rev-vdW-DF2 run on hydroxylated α-Al2O3(0001) surface with 15.3 bridging OH groups per nm², ordered monolayer of the aminosilane C22H49NSi (O-H* + R-SiMe2(NMe2) → O-SiMe2R* + HNMe2, R = octadecyl), 2.04 molecules per nm², 2 per cell finished: tail gauche bond count = 0 per cell, number of adsorbate–surface bonds averaged over the molecules = 1 per molecule, average length of the bonds between the molecule's silicon and surface oxygen = 1.68 Å
PBE0-D3(BJ)//ωB97X-D3(BJ) run on gas-phase ion-pair formation e⁻ + Sn(OH)(Me-amd) → Sn(Me-amd)⁺ + OH⁻ + e⁻, Me-amd: N,N'-dimethylacetamidinato (remark: not checked against measurements) finished: thermodynamic energy threshold E_thr at 0 K = 7.88 eV
LAK ΔSCF on r²SCAN geometries run on amorphous InGaZnO4 (cooled at 3 K/ps), In atom (neighbours O at 2.06, 2.06, 2.15, 2.20 and 2.26 Å; nearest metal Ga at 3.17 Å; 2.33 Å from the defect) at an O vacancy (charge +2; the missing O was bonded to 3 In; nearest metals In at 1.9 Å, In at 2.3 Å, In at 2.3 Å, Ga at 3.0 Å and Ga at 3.5 Å) (remark: not checked against measurements; a learned potential made the glass; without the cell's charged background, about 0.2 eV higher per unit of positive charge) finished: In 3d core-level binding energy shift relative to the In average in the defect-free film = 0.10 eV
r2SCAN run on c-boron nitride, oxygen diffusing interstitially, path: the lowest for long-range travel, charge 0 (remark: a rival form or path lies close; not checked against measurements) finished: Em(ΔV/V0 = -1.5%, hydrostatic strain) = 2.218 eV, Em(ΔV/V0 = +1.5%, hydrostatic strain) = 2.120 eV, lowest migration barrier over all orientations under -2% biaxial strain in the (001) plane = 2.692 eV, lowest migration barrier over all orientations under +2% biaxial strain in the (001) plane = 2.235 eV, migration energy at -1% strain under uniaxial stress along [110], most favorable orientation = 2.109 eV, migration energy at +1% strain under uniaxial stress along [110], most favorable orientation = 2.075 eV
CCSD(T)//PBE0-D3(BJ) run on gas-phase reaction Te(OH)2 → Te(OH) + OH (remark: not checked against measurements) finished: reaction enthalpy for bond cleavage at 298 K = 283.4 kJ mol⁻¹
PBEsol run on BaPtSi3 in I4mm, r2SCAN structure finished: ρλ along the a axis at constant λ = 14.6 ×10⁻¹⁶ Ω m², (ρ₀λ)_c, constant mean free path = 23.4 ×10⁻¹⁶ Ω m², ρλ (constant λ, from direction-averaged σ) = 16.7 ×10⁻¹⁶ Ω m²
detailed balance with unit sticking on optB88-vdW//rev-vdW-DF2 run on H2O adsorbed on Rh(111) (remark: the same calculation in rev-vdW-DF2 missed its lab check on binding energies) finished: lg(k_des/s⁻¹) at T = 200 °C = 10.0, lg(k_des/s⁻¹) at T = 300 °C = 10.7, lg(k_des/s⁻¹) at T = 400 °C = 11.2
HSE06 on r²SCAN geometries run on amorphous gallium zinc oxide with an atomic Ga:Zn ratio of 1:2, O atom (neighbours Ga at 1.84 Å (which has 4 O), Zn at 1.96 Å (4 O), Zn at 2.01 Å (4 O); H at 2.17 Å; 2.17 Å from the defect) at interstitial H (charge 0; as H on metal; nearest metals Zn at 1.8 Å, Zn at 2.3 Å, Zn at 2.4 Å, Ga at 2.7 Å and Ga at 2.8 Å) (remark: a learned potential made the glass; the structure isn't a minimum in HSE06; this form is never the stable one in HSE06) finished: ¹⁷O isotropic hyperfine coupling constant = -57.0 MHz, smallest-magnitude principal component of the oxygen-17 hyperfine interaction = -24.0 MHz, principal ¹⁷O hyperfine coupling constant of intermediate magnitude = -24.0 MHz, largest-magnitude ¹⁷O A-tensor principal component = -124 MHz
harmonic transition-state theory on r²SCAN+rVV10//rev-vdW-DF2 run on CHNC* dissociation into CH* and CN* on Mo(111) (remark: the same calculation in rev-vdW-DF2 missed its lab check on barriers) finished: log10 of the rate constant of the forward reaction in s⁻¹ at 200 °C = 6.9, log10 of the rate constant of the forward reaction in s⁻¹ at 300 °C = 8.0, log10 of the rate constant of the forward reaction in s⁻¹ at 400 °C = 8.8, common logarithm of the rate constant of the back reaction in s⁻¹ per site, at 300 °C and unit coverages = -2.4
RPBE run on a 3-atom Sn cluster on Ru(0001), with a quarter layer of O in hcp hollows (2×2), lowest form found, unreacted with the surface (remark: the same calculation in r2SCAN+rVV10 missed its lab check) finished: cluster binding energy per atom vs. separated adatoms on the surface (positive = bound) = 0.01 eV, binding energy of one atom to the rest of the adsorbed cluster, relative to an isolated adatom (positive if bound) = 0.22 eV, energy released per atom on forming the adsorbed cluster from free gas-phase atoms (positive if exothermic) = 3.47 eV
LC-ωPBE-D3(BJ)/SMD//B3LYP-D4 with no outer waters run on aqueous conversion of [MnCl(OH)(H2O)4]⁺ (octahedral, quintet) to [MnCl(OH)(H2O)3]⁺ (square pyramidal, quintet), balanced by liquid water (remark: not checked against measurements) finished: standard Gibbs free energy change at 25 °C = 0.6 kJ mol⁻¹
B2GP-PLYP-D3(BJ)//ωB97X-D3(BJ) run on gas-phase dissociative electron attachment e⁻ + SnH3(iPr) → SnH2(iPr)⁻ + H (remark: not checked against measurements) finished: thermodynamic energy threshold E_thr at 0 K = 1.37 eV
PBE0-D3(BJ) on r²SCAN+rVV10 geometries run on Si22C22O33H66 supercell representing low-k OSG (SiCOH) with one terminal methyl per Si, reaction Si-CH3 + H2 → Si-H + CH4 of one molecule with one Si-CH3 bond, mean over 3 typical bonds (remark: barely checked against measurements; the glass is a bond-switching model; probably about 0.2 eV too low, to judge by coupled cluster on molecules) finished: ETS (vs. free gas + empty glass) = 3.04 eV, transition-state energy above the molecule's lowest state beside the bond = 3.09 eV
B2GP-PLYP-D3(BJ)//ωB97X-D3(BJ) run on gas-phase dissociation EtOH → CH3CHOH + H, parent molecule: ethanol (remark: not checked against measurements) finished: bond cleavage energy at 0 K = 3.91 eV
rev-vdW-DF2 run on bilayer of GaSe-type In2SSe (Se-In-In-S from the bottom) on InSe in AbbA CaaC stacking, sites lettered from the bottom, anions in capitals, strained to a common lattice (remark: not checked against measurements) finished: ΔV (top vacuum − bottom vacuum) = -217.2 mV, interlayer shear mode (SM) frequency for rigid layers = 13.1 cm-1, layer-breathing mode (LBM) frequency for rigid layers = 23.9 cm-1
r²SCAN on r²SCAN+rVV10 geometries run on Mg dopant on the Al sublattice at the (10-10)-plane 180° domain wall in wurtzite AlN, the zigzag inversion boundary IDB*, charge -1, one defect per 93 Å² of wall, wall moving held flat (remark: not checked against measurements; uncorrected for its images' field, which can attract the wall) finished: energy barrier for the DW to step through the point defect, easy direction of motion = 3.019 eV, barrier to the wall stepping through the defect in the less favorable direction = 3.221 eV, overall energy barrier for the domain wall to pass the defect, easier direction = 3.221 eV, overall activation energy for the domain wall to cross the defect, harder direction = 3.252 eV
LDA run on polar orthorhombic (Pca21) ZrO2 with uncompensated vacancies on 3.12% of the O sites, (001) film at +2% biaxial strain, Zr32O62 cell, single domain, axis 1 the long one and 3 along the polarization as counted from fluorite (remark: not checked against measurements) finished: elastic stiffness coefficient c44 (Voigt notation) = 83 GPa, elastic stiffness coefficient c55 (Voigt notation) = 84 GPa, elastic stiffness coefficient c66 (Voigt notation) = 114 GPa
scalar-relativistic r²SCAN run on isolated system of one neutral titanium atom and one neutral silver atom, lowest electronic state found, relative to the separate atoms (remark: not checked against measurements; r2SCAN's free Ti atom has a configuration that isn't the lowest in CCSD(T)) finished: V(r = 1.5 Å) = 13.56 eV, V(r = 1.6 Å) = 8.614 eV, V(r = 1.8 Å) = 2.900 eV, V(r = 2 Å) = 0.253 eV, V(r = 2.2 Å) = -0.971 eV, V(r = 2.4 Å) = -1.481 eV
LDA run on HfO2:Gd (Pca2₁, 6.25% cation-site substitution, 1.56% of O sites vacant for charge balance), (001) film at -2% biaxial strain, one quasi-random Hf30Gd2O63 cell, single domain, axis 1 the long one and 3 along the polarization as counted from fluorite (remark: not checked against measurements) finished: clamped-film piezoelectric coefficient d33,f along the film normal = -2.53 pm/V
r²SCAN on r²SCAN+rVV10 geometries run on bare Ge(100) slab with p(2×2) dimer buckling, surface Ge atom (bonded to 3 Ge, and to Hf of the adsorbate; 0.2 Å below the adsorbate-free surface's top heavy atom; one of 2 alike) beside the adsorbed product of the step Hf(NEtMe)4 → Hf(NEtMe)3* + NEtMe*, coverage 0.78 per nm² (remark: the product may have lower forms) finished: ground-state partial charge on Ge from Bader analysis = -0.29 e, Ge Bader charge (core-hole state, incl. hole charge) = -0.54 e, initial-state Ge 3d5/2 CLS range over like atoms (max − min) = 0.12 eV
r²SCAN+rVV10 run on bare Si(100) slab with p(2×2) dimer buckling, Ge atom (in Cl2Ge; bonded to 2 Cl, and to Si of the surface) of reacted GeCl4 (split into Cl2Ge (on Si) and 2 × Cl (on Si)), coverage 0.85 per nm² (remark: other products may be lower) finished: minimum bond distance r_min(Ge–Cl) = 2.47 Å, maximum Ge–Cl bond length = 2.54 Å, Ge–Si bond length to the surface = 2.49 Å, Δz above the uppermost heavy atom of the adsorbate-free surface = 2.1 Å
ωB97M-V/SMD//B3LYP-D4 run on Si-O hydrolysis of Si(OH)3-OHf(OH)3 (Hf silicate cluster) aided by H3PO4(aq), 3 further explicit waters, etchant at 1 mol/L, associative path (remark: this method missed its lab check; includes the metal's uptake of water; the metal may hold too few waters; forms with a further bridge, which can be much lower, were left out) finished: reactant complex (RC) electronic energy relative to infinitely separated reactants = -171.5 kJ mol⁻¹, electronic energy of the first transition structure (Si–O formation accompanied by H transfer) measured from the reactants at infinite separation = -88.0 kJ mol⁻¹, electronic energy of INT1 (adduct) relative to the isolated reactants = -90.3 kJ mol⁻¹, ΔE(TS2, H transfer) relative to separated reactants = -78.7 kJ mol⁻¹, ΔE_elec of INT2 (adduct) vs. separated reactants = -106.2 kJ mol⁻¹, electronic energy of TS3 (Si-O bond cleavage) relative to the separated reactants = -94.1 kJ mol⁻¹
r²SCAN+rVV10 with PBEsol's Born charges and ε∞ run on perovskite SrTiO3 with 1 Bi_Sr and 1 Li_Sr substitutions in 8 formula units, lowest arrangement found, stress-free, space group P4mm, pseudocubic axes a ≤ b ≤ c, single domain at 0 K and fixed strain (remark: this method missed its lab check; the cell is polar, so this may be a frozen ferroelectric's response; omits the quantum motion that keeps real SrTiO3 non-polar) finished: orientationally averaged static dielectric constant = 75.2, static dielectric tensor component εaa = 98.7, static dielectric constant along b = 98.7, static εr along c = 28.0
r2SCAN run on MoSi2 in I4/mmm, C11b structure, in biaxial tension in (110), equal strains in the plane, free along its normal (remark: past the first instability in r2SCAN) finished: strain along the plane normal under 10% biaxial strain = -2.9 %, strain along the plane normal under 12% biaxial strain = -3.5 %, strain along the plane normal under 14% biaxial strain = -4.2 %, strain along the plane normal under 16% biaxial strain = -5.0 %, strain along the plane normal under 18% biaxial strain = -6.1 %
ωB97M-V//ωB97X-D3(BJ) run on gaseous Os(OH)4, name: tetrahydroxoosmium (remark: a ground state's spin is unsure) finished: Eel(S = 0) − Eel(S = 1) = -0.02 eV, quintet-state electronic energy with respect to the triplet state = 0.11 eV
harmonic transition-state theory on r²SCAN+rVV10//rev-vdW-DF2 run on the reaction SiHF2* → SiHF* + F* on Si-terminated TaSi2(10-12) (remark: the same calculation in rev-vdW-DF2 missed its lab check on barriers; the surface itself rearranges) finished: log10 of the rate constant of the forward reaction in s⁻¹ at 200 °C = 9.6, log10 of the rate constant of the forward reaction in s⁻¹ at 300 °C = 10.1, log10 of the rate constant of the forward reaction in s⁻¹ at 400 °C = 10.5, common logarithm of the rate constant of the back reaction in s⁻¹ per site, at 300 °C and unit coverages = 10.2
harmonic transition-state theory on RPBE//rev-vdW-DF2 run on dissociation of adsorbed SiN into adsorbed N and Si on the Co/Si-terminated CoSi(100) surface (remark: the saddle has no imaginary mode on a rigid slab) finished: log10 of the rate constant of the forward reaction in s⁻¹ at 200 °C = 1.9, log10 of the rate constant of the forward reaction in s⁻¹ at 300 °C = 3.8, log10 of the rate constant of the forward reaction in s⁻¹ at 400 °C = 5.2, common logarithm of the rate constant of the back reaction in s⁻¹ per site, at 300 °C and unit coverages = 7.7
PBEsol run on nitrogen-doped Hf0.5Zr0.5O2, monoclinic P21/c polymorph, 3.12% anion-site substitution, 1.56% of O sites vacant as compensation, stress-free, one quasi-random Hf16Zr16O61N2 cell (remark: not checked against measurements) finished: mean high-frequency relative permittivity = 5.21
r²SCAN + a Boltzmann size-effect model run on NaCl-type tin arsenide, (111) top surface, current along [10-1], single crystal with fully diffuse surfaces (remark: not checked against measurements; its bulk resistivity comes from a calculation that missed its lab check; the phonons aren't converged) finished: ρ(295 K) of a square wire, w = h = 5 nm = 30.8 micro-ohm cm, ρ(295 K) of a square wire, w = h = 10 nm = 19.9 micro-ohm cm, ρ(295 K) of a square wire, w = h = 20 nm = 14.4 micro-ohm cm
r²SCAN + T-matrix and Boltzmann transport run on wurtzite AlN in P63mc, Ag on Al's site, charge -2, no free-carrier scattering, 1e20 defects/cm³ (remark: this method missed its lab check on dopants that give free carriers; the defect's scattering is probably a little low) finished: mean phonon-defect scattering rate τ⁻¹ at a frequency of 2 THz = 11 ns⁻¹, mean phonon-defect scattering rate τ⁻¹ at a frequency of 3 THz = 290 ns⁻¹, mean phonon-defect scattering rate τ⁻¹ at a frequency of 4 THz = 42 ns⁻¹, mean phonon-defect scattering rate τ⁻¹ at a frequency of 6 THz = 73 ns⁻¹, mean phonon-defect scattering rate τ⁻¹ at a frequency of 8 THz = 140 ns⁻¹, mean phonon-defect scattering rate τ⁻¹ at a frequency of 12 THz = 150 ns⁻¹
r2SCAN run on ScAu4 in I4/m, r2SCAN structure finished: ⟨vF⟩ = 7.67 ×10⁵ m/s
HSE06-D3(BJ)//r²SCAN+rVV10 run on LaF3 surface with (0001) orientation, reaction La* + F* + CH3COOH(g) → La(CH3COO)* + HF(g) at a top La atom (originally bonded to 9 F), 1.33 nm² cell (remark: not checked against measurements) finished: reaction energy ΔE for taking up the ligand = -0.13 eV